Computed values

Sn3GeSe8 (space group P2/m), +2% uniaxial strain along [100], other dimensions held by PBE+D3(BJ) → mean distance to the nearest neighbour 2.685 Å, shortest distance from Ge to its first shell of neighbours 2.630 Å, longest distance from Ge to its first shell of neighbours 2.634 Å
As1 Bi2 Cl1 Lu2 (space group P3m1), lattice fixed to that of Y2Bi2AsCl by PBE+D3(BJ) → mean distance to the nearest neighbour 2.951 Å, mean distance from the Lu site to its first shell of neighbours 3.217 Å
ordered In0.5Ga0.5As (space group R-3m), +1.6% biaxial (0001) strain at constant perpendicular cell length by DFT-PBE → mean distance to the nearest neighbour 2.778 Å, shortest distance from As to its first shell of neighbours 2.736 Å, longest distance from As to its first shell of neighbours 2.904 Å
ordered NbAs0.25P0.75 (space group C2), sheared by +1.5% between the [001] and [010] axes by DFT (r2SCAN) → mean distance to the nearest neighbour 2.540 Å, shortest distance from Nb to its first shell of neighbours 2.522 Å, longest distance from Nb to its first shell of neighbours 2.601 Å